First-principles data

| crystal | symmetry | case | functional | remark | result |
|---|---|---|---|---|---|
| Au3In2Pd4 | C2/m | neutral indium vacancy, vs. pure elements, 36 atoms/cell | PET-MAD-S 1.6 (machine-learned potential) | - | defect formation energy 2.5 eV |
| CKNO (11-20) surface | R3m | t_film = 12.5 Å | HISS | - | VBM depth below vacuum 7.1 eV |
| BaSr2Zn | - | (110)-oriented slab, ca. 8 Å thick, in the ordered crystal's own setting, outermost Ba sites occupied by La | DFT (PBEsol) | - | average DOS within approximately ±0.2 eV of the Fermi level 1.268 states/eV per atom |
| GePd5Sn | P4/mmm | neutral palladium on the tin site, vs. pure elements, 28 atoms/cell | optB88-vdW | doubtful: it includes the strain energy of another functional's geometry | defect formation energy 1.1 eV |
| AlHf4P | P4/mcc | yttrium replacing hafnium, on 1 of 16 sublattice sites | TM | - | ΔE_sub 0.9 eV |
| HfRh2Co | P4/mmm | neutral Hf-on-Co antisite, 32-atom cell | r2SCAN+rVV10 | - | average DOS within approximately ±0.4 eV of the Fermi level 0.538 states/eV per atom; spin polarisation near the Fermi level -43.14 %; net μ_spin per cell 15.12 μ_B; max. atomic spin moment ms 2.059 μ_B |
| Mo4Se10Ta | P1 | 2D sheet, 1-layer-thick film | r2SCAN meta-GGA | doubtful: it includes the strain energy of another functional's geometry | formation enthalpy -0.8 eV atom⁻¹ |
| Sn3SiO8 | Immm | - | DFT (PBEsol) | - | formation enthalpy -2.0 eV atom⁻¹ |
| AlNbPd2 | P4/mmm | - | r2SCAN meta-GGA | - | a-axis length 2.863 Å; unit-cell parameter c 7.360 Å |
| Cd2SSe | R3m | - | r2SCAN meta-GGA | - | a-axis length 4.244 Å; unit-cell parameter c 83.30 Å |
| InLa3Ru | - | (10-10)-oriented slab, ca. 13 Å thick, in the ordered crystal's own setting, outermost La sites occupied by Y | HSE06 hybrid DFT | - | average DOS within approximately ±0.2 eV of the Fermi level 0.540 states/eV per atom |
| Sn4Ti7 | C2/m | bismuth replacing tin (10-fold site), on 1 of 12 sublattice sites | DFT (PBEsol) | - | average DOS within approximately ±0.4 eV of the Fermi level 1.025 states/eV per atom |
| CdCsCuS2 | Cmme | - | vdW-DF2 | doubtful | hole eff. mass (directional harmonic avg.) 1.343 m0 |
| MoRu6W (10-10) surface | P-3m1 | t_film = 9.4 Å | r2SCAN+SOC | doubtful: it includes the strain energy of another functional's geometry | surface energy σ 3.0 J/m2 |
| AlAuSr2 | R3m | - | DFT (PBEsol) | without LO-TO splitting | maximum zone-center phonon frequency (no LO-TO splitting) 265 cm⁻¹ |
| Al8MgSr3 | R3m | - | OFR2 | - | average DOS within approximately ±0.4 eV of the Fermi level 0.541 states/eV per atom |
| In5NiPd6 | Immm | - | PET-OMat-S (machine-learned potential) | - | incompressibility 113 GPa |
| Hf4CuGa | P4/mcc | (101) surface, 4.0 Å film | r2SCAN+SOC | doubtful: it includes the strain energy of another functional's geometry | surface energy σ 1.9 J/m2 |
| Sc5Si3 | P6_3/mcm | rhodium replacing scandium (8-fold site), on 1 of 20 sublattice sites | DFT (PBEsol) | - | average DOS within approximately ±0.4 eV of the Fermi level 0.702 states/eV per atom |
| GaHfSiZr3 | C2 | - | PET-MAD-S 1.6 (machine-learned potential) | - | average volume per atom 20 Å3/atom |
| 3R-molybdenum disulphide | - | germanium replacing molybdenum, on 1 of 16 sublattice sites | DFT-LDA | doubtful | net μ_spin per cell 0.001 μ_B |
| Co4Ir6MoRu | P-1 | - | r2SCAN meta-GGA | - | total magnetic moment per atom 0.6 μ_B/atom |
| AgAlCuGaSe2Te2 | C2 | - | HSE06 hybrid DFT | - | calculated band gap Eg 1.5 eV |
| AlCo3Si5 | C2/c | - | r2SCAN meta-GGA | - | shortest interatomic distance 2.282 Å |
| CoCu2 (11-20) surface | P-6m2 | t_film = 3.7 Å | r2SCAN meta-GGA | - | surface energy σ 2.0 J/m2 |
| AuPSr | P2_13 | yttrium replacing strontium, on 1 of 8 sublattice sites | HSE06 hybrid DFT | doubtful: it includes the strain energy of another functional's geometry | ΔE_sub 0.3 eV |
| C2InZnZr4 | P-6m2 | cadmium replacing zinc, on 1 of 4 sublattice sites | HSE06 hybrid DFT | - | average DOS within approximately ±0.4 eV of the Fermi level 0.409 states/eV per atom |
| IrNi5Zn4 (101) surface | P4/mmm | t_film = 5.2 Å | DFT-LDA | doubtful: the cells may differ in a second way, such as a distortion that only some of them made, so their differences needn't come from the stated change | workfunction 4.3 eV |
| CoFe2Pd9 | P4/mmm | platinum replacing palladium (site 1 of 4), on 1 of 36 sublattice sites | PBEsol+DMFT | - | maximum long-time d-shell magnetic moment in the paramagnetic phase 3.014 μ_B; largest unscreened (instantaneous) d-shell local moment 3.118 μ_B |
| COTi2 | - | (110)-oriented slab, with a thickness of about 8 Å | DFT (PBEsol) | - | a-axis length 6.001 Å; cell parameter along the b axis 8.649 Å; mean nearest-neighbour (NN) spacing 2.016 Å; geometric thickness (center to center of the outermost atoms) 6.050 Å |
| Mo2SeTe3 | C2/m | sheet, 2 layers | DFT (PBEsol) | - | calculated smallest direct gap 1.056 eV |
| Nb2V2C3 | C2/m | - | DFT (PBEsol) | - | frequency of the lowest Γ-point optical mode (negative values denote imaginary frequencies) 194.6 cm⁻¹ |